Computed values

We ran r²SCAN+DMFT on the frontier bands at 600 K, paramagnetic on Ruddlesden–Popper Sr3V2O7 [I4/mmm] (bands: r2scan, kelvin: 600) and found that its paramagnetic-state persistent on-site moment (one Cartesian component) from dynamical mean-field theory on the frontier bands is 1 μB.
We ran r²SCAN+DMFT on the frontier bands at 600 K, paramagnetic on AgRuO4 [I41/a] (bands: r2scan, kelvin: 600) and found that its paramagnetic-state persistent on-site moment (one Cartesian component) from dynamical mean-field theory on the frontier bands is 1 μB.